Computed values

Compound & Symmetry & Case & Method & Result \\
\hline
MoTaN(110) surface & P4/nmm, #129 & 10.8 Å thick & LDA & calculated band gap 0.00 eV \\
NbCrC2 & P4/mmm & - & PBEsol & density of electronic states g(E) within roughly 0.4 eV on either side of the Fermi level 0.620 states/eV per atom; spin polarization near the Fermi level 37.18 %; highest spin magnetic moment among all atomic sites 1.784 Bohr magnetons \\
V3Pd6Cu2Ag & Cmmm & - & LDA & density of electronic states g(E) within roughly 0.4 eV on either side of the Fermi level 0.877 states/eV per atom \\
AlGaIn6P8 & R3m, #160 & neutral indium vacancy (VIn) (site 5 of 6), 48-site supercell, all Δμ = 0 relative to the elemental phases & r2SCAN+D3(BJ)-ATM & defect formation energy 4.70 eV \\